Simulation summary

With r²SCAN, we obtain for the (001) surface of CaSn in Cmcm (terminated by a half layer of CaSn, with CaSn beneath) an outward relaxation of surface Ca atoms relative to the slab center of -0.07 angstrom and an outward relaxation of surface Sn atoms relative to the slab center of 0.10 angstrom.
Calculations on the (10-11) surface of Nb2O3 in R-3 (O-terminated, with O and 2 Nb beneath) with r²SCAN yield an outward relaxation of surface O atoms relative to the slab center of -0.09 angstrom.
Calculations on the (100) surface of V8N in P4_2/mnm (V-terminated, with V and 2 V beneath) with r²SCAN yield an outward relaxation of surface V atoms relative to the slab center of 0.04 angstrom.
Calculations on the (100) surface of PrGaO3 in Pnma (ending in 2 O over Pr) with r²SCAN yield an outward relaxation of surface O atoms relative to the slab center of -0.22 angstrom.
With r2SCAN+rVV10, we obtain for the (10-110) surface of TlTmS2 in R-3m (ending in S over TlTm) an outward relaxation of surface S atoms relative to the slab center of -0.09 angstrom.
Calculations on the (10-11) surface of HfCu2P2 in P-3m1 (Cu-terminated, with P beneath) with r²SCAN yield an outward relaxation of surface Cu atoms relative to the slab center of -0.56 angstrom.
Calculations on the (001) surface of stranskiite (CuZn2(AsO4)2) (O-terminated, with O and Zn beneath) with r²SCAN yield an outward relaxation of surface O atoms relative to the slab center of 0.04 angstrom.
With r²SCAN, we obtain for the (010) surface of krauskopfite (BaSi2O4(OH)2·2H2O) (terminated by H (out of OH), with O, H, O (out of OH) and H beneath) an outward relaxation of surface H atoms relative to the slab center of 0.05 angstrom.